HSE06-D3(BJ)//r2SCAN+rVV10 with a ωB97M-V cluster correction run on α-cristobalite SiO2(101) surface with 4.9 single silanol groups/nm², reaction O-H* + Nb(NtBu)(NEt2)3 → O-Nb(NtBu)(NEt2)2* + HNEt2 (first ligand exchange), slab area 1.63 nm² per cell (remark: not checked against measurements) finished: adsorption energy prior to reaction (negative values indicate binding) = -1.39 eV, E(separated products) − E(separated reactants) = -1.71 eV, reaction energy ΔEr before product desorption, referenced to the separated reactants = -2.13 eV, E_des of the gas-phase product = 0.41 eV